Q: What does RPBE give for diffusion of the Co vacancy along the Σ5 (310)[001] symmetric tilt grain boundary in fluorite CoSi2 (remark: not checked against measurements)?
A: The segregation energy from the same defect in bulk CoSi2 (negative if bound) is -1.07 eV.